substitutional Al on an Ga site near the amorphous Al2O3/amorphous InGaZnO4 interface, 0.3 Å into the amorphous InGaZnO4 from interface 2, at a site bonded to 5 O | HISS (remark: one site in one model; shallow levels aren't counted) | lowest-formation-energy charge state with the Fermi level at the valence band edge of amorphous InGaZnO4: 2 e | equilibrium defect charge in the n-type limit, EF = EC of amorphous InGaZnO4: 0.00 e
amorphous indium-zinc oxide (1:1 In:Zn), O atom (bonded to 3 In and 1 Zn; 2.43 Å from the defect) at an O vacancy with one H 4.6 Å away (charge -1; as H on metal; the missing O was bonded to 3 In and 1 Zn; the metals nearest to the vacant site are In at 1.7 Å, In at 2.3 Å, In at 2.5 Å, In at 2.5 Å and Zn at 3.5 Å) | LAK on r2SCAN geometries (remark: such values missed their lab check; a learned potential made the glass; it may ionize in a larger cell; metals trap two of the electrons, and in HSE06 such forms are almost never as stable as charge +1) | ¹⁷O NMR quadrupolar coupling parameter C_Q: -1.32 MHz